Simulation summary

crystal	symmetry	system	method	remark	result
tetragonal TiSrO3	-	Ti vacancy, charge -1, spin 1/2, about C1 symmetry, nucleus: Sr with 12 O at 2.50 to 2.94 Å, 2.5 Å from the atom with the most spin	DD-PBE0 on HSE06 geometries	this charge is never the stable one; the state is in doubt; some of the distortion may be the host's own	net spin on the atom (in its Voronoi cell) 0.000 electrons
the gas-phase dissociative ionization e⁻ + SiH(NEt2)2 → Si(NEt2)2⁺ + H + 2 e⁻	-	-	ωB97M-V//ωB97X-D3(BJ)	not checked against measurements	thermochemical threshold energy at 0 K 8.97 eV
Al_Hf–V_O complex at the 180° (010) domain wall in orthorhombic Pca2_1 HfO2	-	same tetragonal distortion in both domains, no polar-layer offset, q = +1, complex at nonpolar parent coordinates (0, 0, 0) and (0.25, -0.25, -0.25), 3-coordinate O site, 53 Å² of DW per complex, DW motion without O leaving its cation tetrahedron	HSE06 on r²SCAN+rVV10 geometries	not checked against measurements; uncorrected for its images' field, which can attract the wall	barrier for the wall to step through the defect (easier direction) 0.073 eV; barrier for the wall to step through the defect (harder direction) 0.074 eV; highest overall climb for the wall to pass the defect (easier direction) 0.487 eV; highest overall climb for the wall to pass the defect (harder direction) 0.670 eV
amorphous HfO2 with 6.7 OH per nm²	-	reaction [C2H3O2]* + Hf(NEtMe)4 → NEtMe* + [C2H3O2]Hf(NEtMe)3* (Hf(NEtMe)4 = tetrakis(ethylmethylamido)hafnium) at a full inhibitor layer of acetic acid (bound by AcOH + OH* → C2H3O2* + H2O; 6.7 per nm²), less one molecule per cell,, 1.19 nm² cell, gas at 10 Pa	transition-state theory on r²SCAN+rVV10	not checked against measurements; an unconfirmed saddle; crowded by its periodic images; one patch of a glass that a learned potential made; with estimated vibrations	log10 of the prefactor of the reaction from the adsorbed state in s⁻¹ (250 °C) 13.1; log10 of the rate constant of the reaction from the adsorbed state in s⁻¹ (250 °C) -5.1
GaInZnO4	R3m, No. 160	In-site Au, ordered approximant, 1e20 defects/cc, each with charge +2, excl. free-carrier scattering, directional avg.	r²SCAN + T-matrix and Boltzmann transport	this method missed its lab check on dopants that give free carriers; the change in the bonds probably reaches beyond the atoms calculated; the real, disordered material conducts heat much less well	lattice thermal conductivity at 300 K (with only the defect's mass change) 22.3 W/(m K)
diffusion of the Al self-interstitial in bulk NiAl	-	-	DFT-PBEsol	the same calculation in r2SCAN missed its lab check; the defect's lowest form includes an antisite, and might come apart	migration barrier 0.33 eV
O/Cu(111) with 1.5 O atoms nm⁻² adsorbed on the originally clean surface	-	removal of one surface atom as CuO(g), 0.66 nm² supercell	rev-vdW-DF2//r²SCAN+rVV10	not checked against measurements; an upper bound	removal energy (at the easiest site found, with any ligands taken from the surface) 5.65 eV
Ga2O3 in the amorphous phase	-	13 non-hydroxyl O atoms (those within 4 Å of the defect) at interstitial H (charge +1; as a hydroxyl; nearest metals Ga at 2.5 Å, Ga at 2.6 Å, Ga at 2.6 Å, Ga at 3.2 Å and Ga at 3.3 Å)	DFT-r2SCAN	not checked against measurements; a learned potential made the glass; without the cell's charged background, about 0.2 eV higher per unit of positive charge	mean initial-state O 1s binding-energy shift (relative to the same atoms without the defect) 0.05 eV
Mo((CH3)3CN)(N(CH3)2)2 adsorbed on Mo(110)	-	-	RPBE//rev-vdW-DF2	the same calculation in rev-vdW-DF2 missed its lab check	formation energy (against Mo(s), CH4(g), NH3(g) and H2(g)) 7.73 eV
decomposition of surface-bound cyclo[C(C(C)(CH3))CCHC(CH3)(O)CHCH] to adsorbed cyclo[C(C(C)(CH2))CCHC(CH3)(O)CHCH] and adsorbed H over Ru(10-11)	-	-	rev-vdW-DF2	this method missed its lab check	activation barrier from the adsorbed reactant 0.56 eV
HfO2 on Al2O3 (both amorphous)	-	Al atom (bonded to 4 O at 1.75 to 1.77 Å; 2.1 Å into the amorphous Al2O3 from the interface) in a stack	r²SCAN ΔSCF on HSE06 geometries	atoms' shifts narrowly missed their lab check; one small model of the interface; the frozen core made Al's shifts 12% off in test molecules	core-level Al 2p binding-energy shift (relative to the mean line inside the amorphous Al2O3) -0.32 eV
trimethylsilylated amorphous SiO2 (2.1 OSi(CH3)3 nm⁻², 2.1 OH nm⁻²)	-	etch step (*O)3Si(OH) + HF(g) → (*O)2SiF(OH) + *OH (HF breaking the Si-O back bond), surface Si with pre-reaction bonds to O of 1.60, 1.61, 1.62 and 1.65 Å, of which the 1.60 Å one breaks, lateral cell area 1.45 nm²	transition-state theory on r²SCAN+rVV10	this method missed its lab check on barriers; one patch of a glass that a learned potential made; one site of one small amorphous model	log10 of the rate of crossing the barrier in s⁻¹ (from the gas at 1 Torr, per free site, 25 °C) -13.9; log10 of the rate of crossing the barrier in s⁻¹ (from the gas at 1 Torr, per free site, 250 °C) -7.1; log10 of the rate of crossing the barrier in s⁻¹ (from the gas at 1 Torr, per free site, 600 °C) -3.5; log10 of the rate constant of crossing the barrier in s⁻¹ (from the adsorbed state, 25 °C) -11.0; log10 of the rate constant of crossing the barrier in s⁻¹ (from the adsorbed state, 250 °C) -1.0; log10 of the rate constant of crossing the barrier in s⁻¹ (from the adsorbed state, 600 °C) 4.2